Calculated properties

crystal, space group, system, theory, result
ordered WGe0.5Sn1.5, Cm, -, TPSS, density of states within about 0.2 eV of the Fermi level 0.279 states/eV per atom
Au5Zn3, P4/mmm, at 5 GPa, HISS, density of states within about 0.2 eV of the Fermi level 0.175 states/eV per atom
UV2, Fd-3m, +4.5% [001] uniaxial strain, r2SCAN, "density of states within about 0.2 eV of the Fermi level 1.871 states/eV per atom; energy relative to the unstrained cell 15.84 meV/atom; uniaxial stress, positive in tension 6.855 GPa"
Rh8Ag, I4/mmm, constrained to the Pt8Ag lattice, HSE06, density of states within about 0.2 eV of the Fermi level 0.914 states/eV per atom